DFT results

At the PBEsol level, CuSSrTe2Y in Cmcm shows a formation energy of -1.38 eV/atom.